Computed values

Formula  Symmetry  System  Method  Result
rhombohedral KCrSe₂  R-3m, #166  -  DFT (PBE)  volume 23.9 Å³ per atom
tetragonal UPt₂GaSi  P4/nmm, #129  -  r2SCAN meta-GGA  volume 18.0 Å³ per atom
Rb2CoPdF6  Fm-3m  transition: Curie  r2SCAN+U fit to orders, Monte Carlo  Curie temperature by the fit to orders 359 K
cubic SnH₄  I-43m, #217  -  HSE06 hybrid DFT  computed least direct gap 6.89 eV
CuAu-type CuGaS₂  -  -  AFQMC on cohesion (with the RPA's size correction)  cohesive energy by AFQMC 3.88 eV per atom; share of the cohesive energy that comes from correlation 45 %
monoclinic P₃N₃Br₁₀  Cm, #8  -  PBE+D3  net magnetic moment 0.00 μB per atom
orthorhombic VCoPt  Imm2, #44  -  r2SCAN meta-GGA  shear modulus 91.9 GPa; Young's modulus 241 GPa
ferruccite (NaBF4)  Cmcm  -  DFT (PBE)  bulk modulus 21 GPa